DFT results

La4Bi3Se (P2/c) by r2SCAN+rVV10 → modulus of rigidity 32.4 GPa, elastic modulus 81.7 GPa, Poisson's ratio 0.26, crystallographic density D$_x$ 7.63 g/cc, bulk modulus (K) 57.4 GPa, universal anisotropy index (5G_V/G$_R$ + K$_V$/K$_R$ − 6) 1.8